Calculated properties

[r²SCAN+rVV10] (1-11) BaAg₂VSe₃S surface [P1, #1], terminated by Se over Se and BaAg₂V: work function Φ = 5.1 eV
[PBE0] rutile SnO2 [P42/mnm], N on O's site next to Nb on Sn's site: E_bind (energy released on pairing) for N_O[0] + Nb_Sn[1+] ⇌ (N_O–Nb_Sn)[1+] = -0.16 eV, E_bind (energy released on pairing) for N_O[1-] + Nb_Sn[1+] ⇌ (N_O–Nb_Sn)[0] = 0.94 eV
[HSE] 4H-silicon carbide, Ti–N defect pair (Ti_Si–Nᵢ) (remark: Ti_Si–N_i can rearrange into a lower defect; N_i can rearrange into a lower defect): E_bind (energy released on pairing) for Ti_Si[0] + Nᵢ[2+] ⇌ (Ti_Si–Nᵢ)[2+] = 0.90 eV, E_bind (energy released on pairing) for Ti_Si[0] + Nᵢ[1+] ⇌ (Ti_Si–Nᵢ)[1+] = 0.64 eV, E_bind (energy released on pairing) for Ti_Si[0] + Nᵢ[0] ⇌ (Ti_Si–Nᵢ)[0] = 1.01 eV, E_bind (energy released on pairing) for Ti_Si[0] + Nᵢ[1-] ⇌ (Ti_Si–Nᵢ)[1-] = 1.63 eV
[r²SCAN+rVV10 with HSE06 band edges] CdS (cadmium sulfide) [P6₃mc, #186], Cd vacancy, site 2b at 1/3 2/3 0.83 (remark: further charges may be stable): emission FWHM at 300 K for electron capture in charge state -1 = 0.38 eV